Re2SSeTe2 in P-1, #2 / MACE-MPA-0+D3(BJ) (machine-learned potential) / softest optical mode frequency at q = 0 (negative if unstable) 84.46 cm⁻¹